compound & symmetry & functional & bulk elastic modulus [GPa] \\
\hline
hexagonal iron scandium oxide (FeScO$_{3}$) & P6$_{3}$/mmc & r2SCAN+U & 193 \\